Calculated properties

1. Mo$_{6}$SbS$_{8}$ in R$\bar{3}$, #148, +3% biaxial strain in the (0001) plane: DFT-LDA DOS near E$_{F}$ (about ±0.4 eV) 0.464 states/eV per atom, energy relative to the unstrained structure 14.73 meV/atom, mean in-plane stress (negative in compression) 4.166 GPa
2. CuNaRbBr$_{4}$ in I$\bar{4}$m2, #119: PET-OMat-S (machine-learned potential) K$_{0}$ 11 GPa